Computed values

Q: What does r²SCAN, against HSE06's band edges give for Ag in an interstitial position ($\mathrm{Ag_{i}}$) in Ga1 In3 O6 (space group Ia$\bar{3}$)?
A: The deepest defect level measured from the nearest band edge is 0.70 eV.